Calculated properties

crystal & theory & Si-H distance (new bond in the first product) [Å] & Si-H Mayer bond order (new bond in the first product) & Hirshfeld charge on the Si in the first product [e] & Ge-C distance (new bond in the second product) [Å] & Ge-C Mayer bond order (new bond in the second product) & Hirshfeld charge on the Ge in the second product [e] \\
\hline
SiH(CH$_{3}$)$_{3}$ + GeH$_{4}$ → SiH$_{2}$(CH$_{3}$)$_{2}$ + GeH$_{3}$CH$_{3}$ (gas-phase ligand exchange) & ωB97X-D3(BJ) & 1.49 & 0.95 & 0.34 & 1.95 & 1.06 & 0.28 \\